{"formula": "alpha-alumina", "case": "interstitial silver, charge +2, spin 1/2, about Ci symmetry, nucleus: Al with 6 O at 1.80 to 2.10 Å, 2.87 Å from the atom with the most spin, mean of 2 alike", "xc": "HSE06", "quadrupole coupling constant CQ(²⁷Al) [MHz]": -2.62, "asymmetry parameter of the electric-field-gradient (EFG) tensor": 0.83, "Voronoi spin population of the atom [electrons]": -0.003, "spin-up minus spin-down p occupation in the atom's PAW sphere [electrons]": -0.001, "integrated d spin density inside the atomic PAW sphere [electrons]": -0.001}
{"formula": "w-aluminum nitride", "case": "aluminum-site vacancy adjacent to sulfur substituting for nitrogen, charge +1, spin 3/2, about Cs symmetry, nucleus: Al with 4 N at 1.88 to 1.89 Å, 1.88 Å from the atom with the most spin, mean of 2 alike, the lower in isotropic coupling's size of 2 such", "xc": "r²SCAN on HSE06 geometries", "remark": "the ground state is unsure", "quadrupole coupling constant CQ(²⁷Al) [MHz]": 3.79, "Voronoi spin population of the atom [electrons]": -0.001}